Simulation summary

PBE0-D3(BJ)//ωB97X-D3(BJ) run on gas-phase dissociative ionization e⁻ + LaCl2(SMe) → LaCl2 + SMe⁺ + 2 e⁻ (remark: not checked against measurements) finished: thermochemical reaction threshold ΔE(0 K) = 12.78 eV
ωB97M-V//r²SCAN+rVV10 run on methyl-terminated amorphous SiO2 with residual OH (2.8 Si-CH3 and 1.4 OH per nm²), a model of SiOCH, reaction RuCpEt(CO)2 → Ru(C5H5)Et(CO)* + CO (RuCpEt(CO)2 = dicarbonyl(cyclopentadienyl)(ethyl)ruthenium) at a full inhibitor layer of (dimethylamino)trimethylsilane (bound by SiMe3(NMe2) + H* → SiC3H9* + C2H7N; 0.7 per nm²), 1.45 nm² supercell (remark: not checked against measurements; one patch of a glass that a learned potential made; the slab may have a lower form) finished: ΔE, separated reactants → adsorbed products = 0.94 eV